First-principles data

[r2SCAN] trigonal Ga₂PdNi₃La₂ [P3m1]: 5d-projected electron count per La site in the occupied bands = 2.1, occupied La 5d band centre relative to E_F = -2.47 eV, 4f-projected electron count per La site in the occupied bands = 0.2, occupied La 4f band centre relative to E_F = -1.88 eV, 3d-projected electron count per Ni site in the occupied bands = 8.9, occupied Ni 3d band centre relative to E_F = -1.88 eV
[r2SCAN] orthorhombic Rh₂BaSi₂ [Fddd]: 5p-projected electron count per Ba site in the occupied bands = 6.0, occupied Ba 5p band centre relative to E_F = -13.64 eV, 4d-projected electron count per Rh site in the occupied bands = 8.5, occupied Rh 4d band centre relative to E_F = -3.33 eV, 3p-projected electron count per Si site in the occupied bands = 2.9, occupied Si 3p band centre relative to E_F = -3.53 eV
[r2SCAN] YbPdGe2 [Immm]: partial DOS of Yb 5d states at E_F per eV and Yb atom = 0.32, partial DOS of Yb 4f states at E_F per eV and Yb atom = 1.24, partial DOS of Pd 4d states at E_F per eV and Pd atom = 0.17, partial DOS of Ge 4s states at E_F per eV and Ge atom = 0.029, partial DOS of Ge 4p states at E_F per eV and Ge atom = 0.27
[r2SCAN] rhombohedral IrLi₇O₆ [R3]: effective mass of holes in the a–b plane = 9.9 m_0, hole mass parallel to the c-axis = 4.5 m_0
[r2SCAN] tetragonal PtCoV₂H [P4/mmm]: E_form = -0.35 eV per atom
[r2SCAN] tetragonal NbS [I4₁md]: g(E_F) = 0.52 per eV per atom
[r²SCAN+rVV10] orthorhombic MgLa₃O [Imm2]: E_form = -1.23 eV per atom
[r2SCAN] tetragonal Cu₃Pt₄Ir [I4/mmm]: R at λ = 450 nm = 68 %, R at λ = 550 nm = 70 %, R at λ = 633 nm = 72 %, R at λ = 650 nm = 73 %
[r2SCAN] CaSc2Au3 [P4/mmm]: ε″ (interband, 0.5 eV) = 57, ε″ (interband, 0.75 eV) = 43, ε″ (interband, 1 eV) = 17, ε″ (interband, 1.25 eV) = 9.8, ε″ (interband, 1.5 eV) = 9.3, ε″ (interband, 2 eV) = 5.5
[r²SCAN+U] trigonal VSnMgF₆ [P3̄1c]: incompressibility = 74 GPa
[r2SCAN] YTa4C4 [I4/m]: g(E_F) = 0.21 per eV per atom
[r2SCAN] tetragonal SnPt₂Y₂ [P4/mbm] (remark: metallic, and in good metals electrons carry most of the heat): B/G = 2.79, longitudinal wave velocity = 3.95 km/s, transverse speed of sound = 1.94 km/s, mean sound velocity v_m = 2.18 km/s, θ_D = 232 K, κ_L,min = 0.56 W m-1 K-1